Computed values

crystal; system; method; remark; result
aluminum-doped c-ZnS (F-43m) (Al on 6.25% of Zn sites, 1.6×10²¹ Al atoms per cm³); periodically repeated neutral dopants, lattice constants fixed at the undoped r2SCAN values, no SOC; HSE06 on r2SCAN geometries; "this method missed its lab check; the Fermi level is uncertain; the sampled k-points may miss some valleys"; "Fermi level above the valence band edge 4.488 eV; rise of the absorption edge 1.281 eV"
amorphous SiO2 with 4.1 × 10¹⁴ F atoms/cm²; etch step (*O)3SiF + HCl(g) → (*O)2SiClF + *OH (HCl breaking the Si-O back bond), reacting Si: initial d(Si-F) = 1.56 Å, d(Si-O) = 1.61, 1.62, 1.64 Å, 1.64 Å bond broken, 1.45 nm² supercell; r2SCAN+rVV10; "one patch of a glass that a learned potential made; one site of one small amorphous model; the surface is metastable, as it has a lower form"; "Si-Cl distance at the transition state (a bond that the reaction forms) 2.44 Å; O-H distance at the transition state (a bond that the reaction forms) 1.07 Å; Cl-H distance at the transition state (a bond that the reaction breaks) 1.72 Å; Si-O distance at the transition state (a bond that the reaction breaks) 1.82 Å"